Simulation summary

With DFT (r2SCAN), we obtain for a Zn atom (bonded to 4 O and 1 H; to 4 O without the defect; 1.69 Å from the defect) at interstitial H (charge -1; as H on metal; nearest metals Zn at 1.6 Å, Zn at 1.7 Å, Ga at 2.7 Å, In at 2.9 Å and In at 3.3 Å) in a-InGaZnO4 (cooling rate 3 K/ps) (remark: not checked against measurements; a learned potential made the glass; usually not the lowest form at this charge; without the cell's charged background, about 0.2 eV higher per unit of positive charge; with the core hole its sign may differ) an initial-state Zn 1s core-level shift (CLS) from the mean Zn binding energy in the defect-free film of -0.05 eV and an initial-state Zn 1s core-level binding energy shift relative to the same atom in the defect-free structure of -0.12 eV.